At the SevenNet-l3i5 (machine-learned potential) level, MgY2HfO6 [R-3, no. 148] shows a bulk elastic modulus of 100 GPa. According to HSE12, Li2MgI4 [P-1] (remark: doubtful: it includes the strain energy of another functional's geometry) has an energy difference ΔE with respect to the Cmmm ordered configuration of 30.20 meV atom⁻¹. According to r²SCAN, Na2TlSbO4 [I-42m, no. 121] has a hole effective mass m_h* harmonically averaged over directions of 1.774 mₑ. At the HSE06+D3 level, GeIBr2 [C2/m, no. 12] shows an electron effective mass of 1.02 mₑ. According to r²SCAN, vanadium tetrafluoride [P2_1/c, no. 14] (no spin) (remark: doubtful: it includes the strain energy of another functional's geometry) has an energy relative to the ferromagnetically initialized configuration of 515.1 meV per V atom. According to GGA-PBEsol, LaNiO6Br [P312, no. 149] (remark: not the ground state; doubtful: two programs disagree under PBEsol) has a ΔH_f of -1.05 eV atom⁻¹. At the MACE-MPA-0 (machine-learned potential) level, HfZrPt2Pd4 [P4/mmm, no. 123] shows a G_H of 97.92 GPa, a Young's modulus (Voigt–Reuss–Hill average) of 255.0 GPa, a single-crystal elastic constant C11 of 369.3 GPa, a single-crystal elastic constant C12 of 128.8 GPa, a single-crystal elastic constant C13 of 158.9 GPa and a single-crystal elastic constant C33 of 301.6 GPa. According to GGA-PBEsol, Ti3VPt2Si3 [P3m1, no. 156] has an average volume per atom of 16.6 Å³/atom. According to GGA-PBEsol, Cr4Mo3 [C2/m] (+2.25% biaxial strain in the (001) plane, other dimensions held) has an average DOS within approximately ±0.2 eV of the Fermi level of 0.787 states/eV per atom, an elastic strain energy of 23.45 meV atom⁻¹ and an average in-plane stress (tensile positive) of 12.83 GPa. At the r²SCAN level, Pd10Au2SeS [I4/mmm, no. 139] (+2% uniaxial strain along [001], other dimensions held) shows an average DOS within approximately ±0.4 eV of the Fermi level of 0.631 states/eV per atom and an axial stress under uniaxial loading (tensile positive) of 3.842 GPa. According to GGA-PBEsol, Rb2CaF2I2 [I4/mmm, no. 139] has a minimum optical phonon frequency ω_min at the Γ point (imaginary modes negative) of 36.56 cm⁻¹. According to GGA-PBEsol, Zr4GeC2Se [P-6m2, no. 187] has a bulk elastic modulus of 159 GPa. According to MACE-MPA-0 (machine-learned potential), FeHg2SeTe2 [C2/m, no. 12] has a minimum optical phonon frequency ω_min at the Γ point (imaginary modes negative) of 15.88 cm⁻¹. According to AM05, Ta3NbMo2 [I4/mmm] (+1% biaxial strain in the (001) plane) has an average DOS within approximately ±0.4 eV of the Fermi level of 1.017 states/eV per atom. According to HSE, Pb2SnSiP4 [I-4] has a ΔH_f of 0.06 eV atom⁻¹. According to HSE, MnV5B8 [C2] (-1% biaxial strain in the (100) plane) has a calculated electronic band gap of 0.00 eV.